First-principles data

## CoNiSi2Ge2 (P4mm), 1 + 1 superlattice
PET-OMat-S (machine-learned potential) results
shear modulus (Hill average): 38.38 GPa
Young's modulus (Hill average): 104.9 GPa
highest zone-centre vibration of the computed cell: 327.7 cm⁻¹